Simulation summary

## Zn2CdS3 (space group Cmc21)
Stillinger-Weber (force field) results
energy of mixing from ZnS and CdS in the P63mc structure: 10.23 meV/atom